## Si in Fd-3m, O on Si's site at the Frank partial of interstitial type, Burgers vector 1/3⟨111⟩, line along ⟨110⟩, fault plane (111), core structure: 5/7 ring, with every atom fourfold, one defect per 15.4 Å of line
r²SCAN results
remark: not checked against measurements
charge transition level ε(0/-1) in the bulk, relative to the VBM: 0.55 eV